Computed values

| formula | symmetry | theory | result |
|---|---|---|---|
| CuInSeS | I2_12_12_1, no. 24 | r2SCAN meta-GGA | average Bader volume per Cu atom 14.9 Å³; average Bader volume per In atom 20.0 Å³; average Bader volume per Se atom 30.0 Å³; average Bader volume per S atom 26.4 Å³ |
| Mg31NiO32 | Pm-3m, no. 221 | r2SCAN+U | average Bader volume per Mg atom 4.4 Å³; average Bader volume per Ni atom 8.7 Å³; average Bader volume per O atom 14.0 Å³ |
| Ta4Ru5In | P4/mmm | r2SCAN meta-GGA | average Bader volume per Ta atom 13.3 Å³; average Bader volume per Ru atom 18.0 Å³; average Bader volume per In atom 15.7 Å³ |
| BaLaNiTe3 | Cmcm, no. 63 | r2SCAN+rVV10 | average Bader volume per Ba atom 28.7 Å³; average Bader volume per La atom 22.9 Å³; average Bader volume per Ni atom 16.9 Å³; average Bader volume per Te atom 42.7 Å³ |
| FeRh2 | Cmmm | r2SCAN meta-GGA | average Bader volume per Fe atom 10.3 Å³; average Bader volume per Rh atom 14.9 Å³ |
| La3TaN4 | Pmn21 | r2SCAN meta-GGA | average Bader volume per La atom 24.2 Å³; average Bader volume per Ta atom 13.0 Å³; average Bader volume per N atom 17.4 Å³ |
| Li3NbSe4 | Pmn2_1, no. 31 | r2SCAN+rVV10 | average Bader volume per Li atom 3.9 Å³; average Bader volume per Nb atom 15.9 Å³; average Bader volume per Se atom 42.7 Å³ |
| FrClF3 | I4/mmm | r2SCAN meta-GGA | average Bader volume per Fr atom 41.9 Å³; average Bader volume per Cl atom 18.2 Å³; average Bader volume per F atom 15.7 Å³ |
| Ti3MoRu | Cmcm | r2SCAN meta-GGA | average Bader volume per Ti atom 11.3 Å³; average Bader volume per Mo atom 21.2 Å³; average Bader volume per Ru atom 22.9 Å³ |
| HfZr2Ni3PdAs4 | Pm, no. 6 | r2SCAN meta-GGA | average Bader volume per Hf atom 13.8 Å³; average Bader volume per Zr atom 13.6 Å³; average Bader volume per Ni atom 13.0 Å³; average Bader volume per Pd atom 17.9 Å³; average Bader volume per As atom 20.8 Å³ |
| Rb2U3WO12 | C2/m | r2SCAN+U | average Bader volume per Rb atom 32.4 Å³; average Bader volume per U atom 15.1 Å³; average Bader volume per W atom 8.5 Å³; average Bader volume per O atom 17.1 Å³ |
| BaV12S16 | Cm, no. 8 | r2SCAN meta-GGA | average Bader volume per Ba atom 29.0 Å³; average Bader volume per V atom 9.8 Å³; average Bader volume per S atom 23.0 Å³ |